At the PW6B95-D3(BJ)//ωB97X-D3(BJ) level, the gas-phase reaction Hf(CH3O)(MeCp)2(CH3) + SiH(NH2)3 → HfH(CH3O)(MeCp)2 + Si(CH3)(NH2)3 (second reactant: a molecular model of a hydride on nitride; surface modeled: silicon nitride) (remark: not checked against measurements) shows a ΔH‡ (298 K, singlet path, vs. separated reactants) of 77.0 kJ/mol.
At the HSE06 on r²SCAN+rVV10 geometries level, polar Pca2₁ Hf0.5Zr0.5O2 containing Nd on 12.5% of cation sites together with compensating O-site vacancies on 3.12% of O sites (zero external stress, single Hf14Zr14Nd4O62 SQS cell, concerted ferroelectric switching by O migration across the cation layers via Pbcm) (remark: not checked against measurements) shows a ferroelectric switching barrier of 185.2 meV per formula unit.
At the a collision-limit estimate on ωB97M-V//PBE0-D3(BJ) with Lindemann falloff level, the gas-phase reaction Si3H8 → SiH3SiHSiH3 + H (remark: not checked against measurements) shows a log10 of the upper limit to the rate constant in s⁻¹ at 300 °C in 100 Pa of N2 of -16.0.
According to r²SCAN-D4/SMD//B3LYP-D4, aqueous germanium–germanium bond oxidation in the Ge(GeH3)2F–GeH3 cluster model of Ge with HO2⁻ as the oxidant (3 extra explicit H2O, [etchant] = 1 M, multistep oxidation pathway) (remark: this method missed its lab check; ωB97M-V's barriers for Ge and SiGe are far above those from measured etch rates) has a Gibbs energy of activation at 25 °C taken as the largest increase from the reactants or any preceding minimum of 37.2 kJ/mol and a log10(k_Eyring/s⁻¹) per bond at 25 °C with 1 mol/L etchant of 6.3.